Computed values

Formula  Symmetry  Case  Method  Remark  Result
Ru  P63/mmc  pair of N atoms occupying interstitial sites, 96-site supercell, 2.59 Å apart, sharing 2 host neighbours, each N beside 6 Ru  PBEsol on rescaled r²SCAN geometries  not checked against measurements  binding energy (positive if they attract) -0.316 eV
Te-substituted HfO2 (monoclinic, P21/c) with a Te cation fraction of 3.12%  -  stress-free, one quasi-random Hf31TeO64 cell  HSE06 on r²SCAN+rVV10 geometries  not checked against measurements  highest filled level relative to the polar Pca21 phase's (aligned at the anions) -0.06 eV; lowest empty level relative to the polar Pca21 phase's (aligned at the anions) -0.25 eV